Computed values

When the gas-phase reaction TaEt4 → TaEt3 + Et is calculated with PBE0-D3(BJ) (remark: a ground state's spin is unsure), the bond dissociation enthalpy at 298 K is 277.9 kJ mol⁻¹ and the ΔS(298 K, 1 bar) for the reaction is 173 J/(mol K).